Simulation summary

| Crystal | Space group | experimental value | Functional | Result |
|---|---|---|---|---|
| Y3Ga3Al | C2/m | - | DFT-r2SCAN | net magnetization 0.094 T; spin polarization at the Fermi level 24 % |
| V3NiP4 | Pm, monoclinic | - | DFT-r2SCAN | net magnetization 0.099 T; spin polarization at the Fermi level -28 % |
| GdCo9Si2 | I41/amd | saturation moment per atom 0.15 μB | DFT-r2SCAN | net magnetization 0.43 T; spin polarization at the Fermi level -32 % |
| Eu5Pt4 | Pnma, orthorhombic | - | DFT-r2SCAN | net magnetization 1.80 T; spin polarization at the Fermi level 70 % |
| PbPuF6 | R-3m, rhombohedral | - | DFT-r2SCAN | net magnetization 0.24 T |
| Ca2YFe4SbO12 | P-1, triclinic | - | r2SCAN+U | net magnetization 0.47 T |
| Y3UN4 | I4/mmm, tetragonal | - | DFT-r2SCAN | net magnetization 0.18 T; spin polarization at the Fermi level 17 % |
| Fr3MoF7 | P4/mbm, tetragonal | - | r2SCAN+U | net magnetization 0.095 T |
| AgCrNpO6 | P-31c, trigonal | - | r2SCAN+U | net magnetization 0.21 T; spin polarization at the Fermi level 100 % |
| YScAs | P4/nmm, tetragonal | - | DFT-r2SCAN | net magnetization 0.032 T; spin polarization at the Fermi level 30 % |
| Sc6RuBi2 | P-62m | - | DFT-r2SCAN | net magnetization 0.037 T; spin polarization at the Fermi level 28 % |
| Ti5Co4Ga | P4/mmm, tetragonal | - | DFT-r2SCAN | net magnetization 0.39 T; spin polarization at the Fermi level 56 % |
| CsAgUSe3 | Cmcm, orthorhombic | - | r2SCAN+rVV10 | net magnetization 0.13 T |
| Co5Pt2 | C2/m, monoclinic | - | DFT-r2SCAN | net magnetization 1.40 T; spin polarization at the Fermi level -66 % |
| V6MnNi | P4/mmm, tetragonal | - | DFT-r2SCAN | net magnetization 0.070 T; spin polarization at the Fermi level -67 % |
| double perovskite Sr2InReO6 | - | - | DFT-r2SCAN | net magnetization 0.18 T |
| CsNaPaS3 | P21/m, monoclinic | - | r2SCAN+rVV10 | net magnetization 0.063 T |
| Rb2CrO3 | C2/c, monoclinic | - | r2SCAN+U | net magnetization 0.23 T |
| Ba3Ti20O40 | C2/m, monoclinic | - | r2SCAN+U | net magnetization 0.030 T |
| K2AgNiCl6 | I4/m, tetragonal | - | r2SCAN+U | net magnetization 0.048 T |
| K3La3UTe8 | R-3m, rhombohedral | - | r2SCAN+rVV10 | net magnetization 0.039 T |
| VNi6Ir2 | C2/m, monoclinic | - | DFT-r2SCAN | net magnetization 0.41 T; spin polarization at the Fermi level -39 % |
| CrFe5 | C2/m, monoclinic | - | DFT-r2SCAN | net magnetization 1.71 T; spin polarization at the Fermi level -20 % |
| RaNiAtO6 | C2, monoclinic | - | r2SCAN+U | net magnetization 0.081 T |